{"formula": "α-cristobalite SiO2(101) surface with 4.9 single silanol groups per nm²", "case": "band of the O-H stretch of OH bonded to Si (the lower in wavenumber of 2 such; 2 modes per cell) at the reacting site after the step O-HfCl3* + Me2NNH2 → O-HfCl2(NHNMe2)* + HCl (earlier: HfCl4 binds at O-H and loses Cl as HCl), in-plane cell area of 1.6 nm²", "xc": "r2SCAN+rVV10", "remark": "the product may have lower forms", "mean length of the stretching bonds [Å]": 0.962, "Cartesian force constant between the bond's two atoms (along the bond) [eV/Å²]": 49.6}
{"formula": "(0001)-oriented β-Si3N4 with 6.0 NH2 and 6.0 NH surface species per nm²", "case": "band of the antisymmetric N-H stretch of NH2 bonded to Si (one mode per cell) at the reacting site after the step N-HfCl(NH2)2* + NH3 → N-Hf(NH2)3* + HCl (earlier: HfCl4 binds at N-H and loses Cl as HCl, then NH3 replaces the grafted group's Cl with NH2, releasing HCl (twice)), in-plane cell area of 1.5 nm²", "xc": "r2SCAN+rVV10", "remark": "the product may have lower forms", "mean length of the stretching bonds [Å]": 1.013, "Cartesian force constant between the bond's two atoms (along the bond) [eV/Å²]": 41.4}
{"formula": "otherwise H-covered Si(111)", "case": "band of the Si-Si stretch of SiH2 bonded to Cl and Si (mixed with the motion of the slab's own bonds; one mode per cell) at the reacting site after the step SiH2Cl2(g) → SiH2Cl* + Cl* (at two neighbouring top atoms (bare Si and bare Si)), 1.2 nm² cell", "xc": "r2SCAN+rVV10", "remark": "the product may have lower forms", "mean length of the stretching bonds [Å]": 2.352, "Cartesian force constant between the bond's two atoms (along the bond) [eV/Å²]": 8.7}
{"formula": "clean (0001) face of α-phase Al2O3", "case": "band of the antisymmetric C-H stretch of CH3 bonded to Si (mixed with the antisymmetric C-H stretch of CH3 bonded to N; 4 modes per cell) at the reacting site after the step SiMe2(NMe2)2 → SiMe2(NMe2)* + NMe2*, in-plane cell area of 1.4 nm²", "xc": "rev-vdW-DF2", "remark": "other bonds also changed, which the equation doesn't show; the product may have lower forms", "mean length of the stretching bonds [Å]": 1.103}
{"formula": "Ru(0001) (clean)", "case": "band of the C-H stretch of CH3 bonded to N (the 5th highest in wavenumber of 7 such; 2 modes per cell) at the reacting site after the step Ta(NMe2)5 → Ta(NMe2)4* + NMe2*, in-plane cell area of 1.0 nm²", "xc": "r2SCAN+rVV10", "remark": "the product may have lower forms", "mean length of the stretching bonds [Å]": 1.104, "Cartesian force constant between the bond's two atoms (along the bond) [eV/Å²]": 26.7}
{"formula": "Mo(110) (clean)", "case": "band of the C-C stretch of CH3 bonded to C (one mode per cell) at the reacting site before the step Et* + H* → C2H6 (earlier: C2H6 dissociates at a bond to H), in-plane cell area of 1.1 nm²", "xc": "r2SCAN+rVV10", "mean length of the stretching bonds [Å]": 1.518, "Cartesian force constant between the bond's two atoms (along the bond) [eV/Å²]": 16.9, "share of the named motion in the band [%]": 79}